DFT results

(100)-oriented CuHfGe2 surface in P4/nmm, t_film = 7.5 Å / r²SCAN / mean NN distance: 2.530 Å / z_max − z_min of the slab's atomic positions: 5.990 Å / shortest interatomic distance d_min: 2.334 Å
KCNS in Pbcm, (010) surface, 9.9 Å film / r²SCAN / mean NN distance: 1.706 Å / z_max − z_min of the slab's atomic positions: 8.804 Å / shortest interatomic distance d_min: 1.180 Å
Zr4CoPt in P4/mcc, (101) surface, 6.2 Å film / r²SCAN / mean NN distance: 2.603 Å / z_max − z_min of the slab's atomic positions: 4.669 Å / shortest interatomic distance d_min: 2.520 Å
(110)-oriented chalcopyrite GaAgS2 surface, t_film = 4.0 Å / PBEsol / mean NN distance: 2.264 Å / z_max − z_min of the slab's atomic positions: 3.078 Å / shortest interatomic distance d_min: 2.206 Å
(010)-oriented GaInSc3N5 surface in Imm2, t_film = 9.0 Å / HSE06 / mean NN distance: 2.177 Å / z_max − z_min of the slab's atomic positions: 6.843 Å / shortest interatomic distance d_min: 2.104 Å
(110)-oriented AuO surface in P2_1/c, t_film = 10.9 Å / r²SCAN / mean NN distance: 2.010 Å / z_max − z_min of the slab's atomic positions: 9.166 Å / shortest interatomic distance d_min: 1.958 Å
(010)-oriented Ga2Si2O7 surface in P2_1/c, t_film = 9.4 Å / HSE06 / mean NN distance: 1.672 Å / z_max − z_min of the slab's atomic positions: 8.588 Å / shortest interatomic distance d_min: 1.576 Å
(100)-oriented SnCu3Pt4 surface in I4/mmm, t_film = 8.0 Å / r²SCAN / mean NN distance: 2.617 Å / z_max − z_min of the slab's atomic positions: 6.489 Å / shortest interatomic distance d_min: 2.573 Å
RhNiCu2 in I-4m2, (100) surface, 7.3 Å film / PBEsol / mean NN distance: 2.472 Å / z_max − z_min of the slab's atomic positions: 5.465 Å / shortest interatomic distance d_min: 2.439 Å
(010)-oriented ScO2 surface in C2/m, t_film = 5.0 Å / HSE06 / mean NN distance: 1.832 Å / z_max − z_min of the slab's atomic positions: 3.426 Å / shortest interatomic distance d_min: 1.413 Å
Au3Ag4, (001) film, about 12 Å thick, with Cd for the outermost Ag / PBEsol / mean NN distance: 2.757 Å / height difference Δz between the highest and lowest atoms: 11.08 Å / substituent–host NN distance in the slab: 2.873 Å
(100)-oriented IrLaGe2Si surface in I4mm, t_film = 6.6 Å / r²SCAN / mean NN distance: 2.551 Å / z_max − z_min of the slab's atomic positions: 4.633 Å / shortest interatomic distance d_min: 2.330 Å
(0001)-oriented PdRhIr surface in P-3m1, t_film = 13.3 Å / r²SCAN / mean NN distance: 2.683 Å / z_max − z_min of the slab's atomic positions: 11.03 Å / shortest interatomic distance d_min: 2.665 Å
(100)-oriented YGe surface in Pnma, t_film = 3.9 Å / r²SCAN / mean NN distance: 2.853 Å / z_max − z_min of the slab's atomic positions: 2.346 Å / shortest interatomic distance d_min: 2.779 Å
(010)-oriented IrPTe surface in Pca2_1, t_film = 18.2 Å / HSE06 / mean NN distance: 2.398 Å / z_max − z_min of the slab's atomic positions: 16.65 Å / shortest interatomic distance d_min: 2.267 Å
BaSrGe2 in Pmc21, (010) surface, 18.8 Å film / r²SCAN / mean NN distance: 2.947 Å / z_max − z_min of the slab's atomic positions: 17.71 Å / shortest interatomic distance d_min: 2.599 Å
SrTiO3 in P21/m, (010) surface, 3.8 Å film / HSE06 / mean NN distance: 1.878 Å / z_max − z_min of the slab's atomic positions: 2.224 Å / shortest interatomic distance d_min: 1.713 Å
V2Se in P4/nmm, 2D sheet, 2 ML / r2SCAN+D3(BJ) / mean NN distance: 2.537 Å / height difference Δz between the highest and lowest atoms: 16.12 Å / average spacing between neighboring layers: 9.498 Å
(11-20)-oriented Cu2CaAs2 surface in P-3m1, t_film = 4.0 Å / r²SCAN / mean NN distance: 2.435 Å / z_max − z_min of the slab's atomic positions: 2.089 Å / shortest interatomic distance d_min: 2.309 Å
CrAsTe in Pca21, (100) surface, 9.4 Å film / HSE06 / mean NN distance: 2.541 Å / z_max − z_min of the slab's atomic positions: 7.965 Å / shortest interatomic distance d_min: 2.471 Å
(001)-oriented MgS surface in P4_2/mnm, t_film = 10.2 Å / HSE06 / mean NN distance: 2.392 Å / z_max − z_min of the slab's atomic positions: 8.275 Å / shortest interatomic distance d_min: 2.368 Å
(001)-oriented Pt8Fe2Mn surface in C2/m, t_film = 11.8 Å / r²SCAN / mean NN distance: 2.614 Å / z_max − z_min of the slab's atomic positions: 10.99 Å / shortest interatomic distance d_min: 2.512 Å
(001)-oriented AlPtSc surface in Pnma, t_film = 15.0 Å / r²SCAN / mean NN distance: 2.569 Å / z_max − z_min of the slab's atomic positions: 13.71 Å / shortest interatomic distance d_min: 2.484 Å
(001)-oriented Sn3Se4 surface in C2/m, t_film = 6.2 Å / r²SCAN / mean NN distance: 2.646 Å / z_max − z_min of the slab's atomic positions: 4.934 Å / shortest interatomic distance d_min: 2.467 Å